Simulation summary

According to r2SCAN, K2TaTcO5F in Cmmm, orthorhombic has an enthalpy of formation of -2.50 eV atom⁻¹. At the r2SCAN+rVV10 level, AgTiVO5 in P-1, triclinic shows a volumetric mass density of 4.97 g cm⁻³, an energy relative to competing phases of 28 meV per atom and a cohesive energy per atom of 5.82 eV atom⁻¹.